intermetallic PtGa (10-10) (space group P63/mmc) by r2SCAN → surface energy γ 1.07 J/m^2
Ag4MgCd8In3Se15I (space group Pm) by HSEsol → mean atomic volume 27.9 Å^3/atom
CsCl-type RuSi (space group Pm-3m) by r2SCAN → volumetric mass density 8.67 g cm⁻³, signed distance to the hull of all other phases (positive above) 13 meV per atom, cohesion energy 6.12 eV per atom, density of states at the Fermi energy 0.12 per eV per atom [measured: density 8.5 g/cm³ (β, B2)]
Ba4Pb2CuTi4TaNb2O22 (space group P4/mmm) by HSE06 → computed VBM–CBM gap 1.71 eV
intermetallic MgRh3Be (100) (space group Pm-3m) by r2SCAN+rVV10 (remark: perhaps lowered by a distortion) → surface energy γ 1.34 J/m^2
orthorhombic Fe3B (space group Pnma), (120) surface by r2SCAN → vacuum work function 4.14 eV
Sr2GeSi7O18 (space group P1) by r2SCAN → enthalpy of formation -2.93 eV per atom
Sr7Pd8AuF48 (space group P-1) by r2SCAN (remark: the magnetic order is undecided) → largest site-resolved magnetic moment 0.54 Bohr magnetons, net magnetization 0.01 T